DFT results

r2SCAN gives the (001) surface plane of In2 O1 Ti6 [C2/m] (outermost layer half a layer of O, subsurface Ti<sub>3</sub>In) a work function of 4.35 eV.

r2SCAN predicts that the (0001) surface plane of Al3 Co1 Lu2 [P6<sub>3</sub>/mmc] (outermost layer half a layer of Lu, subsurface Co) has a work function of 3.54 eV.

r2SCAN gives the (011) surface plane of Co1 In1 Mn2 [Imm2] (outermost layer In, subsurface Co) a work function of 4.24 eV.

r2SCAN predicts that the (111) surface plane of B2 Ce1 Os2 [Fddd] (outermost layer Ce, subsurface B) has a work function of 3.08 eV.

r2SCAN predicts that the (100) surface of Fe2Rh4ZnGa [P4/mmm] (ending in FeRh2Ga over FeRh2Zn) has a work function of 4.65 eV.

r2SCAN predicts that the (001) surface plane of B2 C2 Sc1 [Pbam] (outermost layer B<sub>2</sub>C<sub>2</sub>, subsurface Sc) has a work function of 5.58 eV.

r2SCAN predicts that the (001) surface plane of Mo1 Nb2 Rh1 [P4/mmm] (outermost layer Rh, subsurface Nb) has a work function of 4.26 eV.

r2SCAN gives the (10-11) surface plane of Be5 Zr1 [P6/mmm] (outermost layer half a layer of Be, subsurface Be and Be) a work function of 4.55 eV.

r2SCAN gives the (001) surface plane of orthorhombic CaNbO<sub>3</sub> (outermost layer 2 O, subsurface O) a work function of 2.82 eV.

r2SCAN predicts that the (101) surface of TiAl3 [I4/mmm] (ending in half a plane of Al over Al, Ti, Al, Al, Al and Ti) has a work function of 4.39 eV.

r2SCAN gives the (001) surface of La2Pt3CuSi4 [P-4m2] (ending in La over Si) a work function of 2.22 eV.

r2SCAN predicts that the (100) surface plane of Nb1 Pd3 Zn2 [P4/mmm] (outermost layer half a layer of Pd, subsurface NbZn<sub>2</sub>) has a work function of 4.18 eV.

r2SCAN predicts that the (10-11) surface plane of Co2 Fe2 Ge1 [R-3m] (outermost layer Fe, subsurface Co) has a work function of 3.80 eV.

r2SCAN predicts that the (001) surface plane of Ni1 Pb1 Y1 [Pnma] (outermost layer Y, subsurface NiPb) has a work function of 3.17 eV.

r2SCAN predicts that the (20-1) surface of Sr2Ag3Au [Cm] (ending in SrAg over Ag) has a work function of 2.69 eV.

r2SCAN predicts that the (001) surface plane of Ir1 Sb1 Sm1 [Pnma] (outermost layer IrSb, subsurface Sm) has a work function of 4.32 eV.